{"formula": "amorphous InGaZnO4 of low density (4.75 g/cm³)", "case": "In atom (bonded to 5 O at 2.00 to 2.31 Å), defect-free, quenched sample 7", "xc": "LAK on r²SCAN geometries", "remark": "such values missed their lab check, which had only other elements; a learned potential made the glass", "C_Q(¹¹⁵In) [MHz]": 280}